Compound	Symmetry	Case	experiment	Functional	Remark	Result
monoclinic ZrTi2SSe5	Cm	-	-	rVV10	-	density of states N(E) averaged over approximately E_F ± 0.4 eV 0.344 states/eV per atom; highest zone-center phonon frequency of the computed cell 301.7 cm-1
hexagonal ScAgO2	P6_3/mmc	under biaxial strain of +1% in the (0001) plane	-	DFT-r2SCAN	-	harmonic mean of the directional hole effective masses 1.820 m_0; ΔE vs. the undeformed cell 1.686 meV/atom; average in-plane stress (tensile positive) 2.376 GPa
monoclinic Ga2AlN2P	Cm	-	-	DFT-r2SCAN	-	harmonic mean of the directional hole effective masses 0.416 m_0; polycrystalline shear modulus in the Voigt-Reuss-Hill approximation 88.79 GPa; Young's modulus E in the Hill approximation 221.9 GPa; Hill-averaged Poisson ratio 0.250; H_V (empirical estimate) 13.41 GPa
cubic calcium fluoride	Fm-3m	initial space group: Immm	shear modulus = 42.5 GPa (fluorite), Young's modulus = 96.5 GPa (single crystal), C11 = 165 GPa (fluorite, single crystal, 298 K), C12 = 44.8 GPa (fluorite, single crystal, 298 K), C44 = 33.8 GPa (cubic, single crystal, 298 K)	DFT-PBEsol	-	polycrystalline shear modulus in the Voigt-Reuss-Hill approximation 42.20 GPa; Young's modulus E in the Hill approximation 108.9 GPa; C11 166.6 GPa; C12 46.89 GPa; C44 33.29 GPa
orthorhombic tantalum monohydride	Cccm	-	-	r2SCAN-L	-	atomic volume 10.3 A^3/atom
NaSmO2	I41/amd	-	-	HISS	-	computed band-gap energy 0.00 eV
tetragonal CuGaSiSe4	I-4	-	-	r2SCAN+D3(BJ)	-	harmonic mean of the directional hole effective masses 0.463 m_0
orthorhombic Lu2NiZn	Amm2	-	-	HISS	without LO-TO splitting	highest Γ-point phonon frequency 183 cm-1
tetragonal TiZn	P4/nmm	with the lattice vectors of TiAg	-	DFT-HSE06	-	computed band-gap energy 0.00 eV
trigonal Mg3Zn3Se5Te	P3m1	-	-	DFT-HSE06	-	computed lowest direct bandgap 1.731 eV
rock-salt magnesium selenide	Fm-3m	under biaxial strain of +1.5% in the (110) plane	unstrained MgSe (zincblende, F-43m): band gap = 4.0 eV	M06-HF	-	computed lowest direct bandgap 7.833 eV
trigonal Ti2TaW2N5	P3m1	-	-	DFT-r2SCAN	-	atomic volume 10.1 A^3/atom
orthorhombic Zr3Ir2NiZnAl2	Amm2	with the lattice vectors of Ti3Ir2NiZnAl2	-	DFT-PBEsol	-	density of states N(E) averaged over approximately E_F ± 0.2 eV 0.541 states/eV per atom
RbIrTe2	P-3m1	-	-	DFT-PBEsol	-	atomic volume 28.9 A^3/atom
FrYTe2	P63/mmc	-	-	MS1	-	electron band mass 0.49 m_0
LiAl2NbO6	R3	-	-	DFT-r2SCAN	-	total (electronic + ionic) dielectric constant 14.6